* bare Ir(111), Br atom (bonded to Si, and to Ir of the surface; one of 3 alike) of intact adsorbed SiBr4, coverage 0.98 per nm²: RPBE ΔSCF on r²SCAN+rVV10 geometries (remark: its lab check passed, but had no case like this; at best metastable, as a reacted form is lower) core-level Br 3d5/2 binding energy (from the Fermi level, calibrated to one measured line) 68.80 eV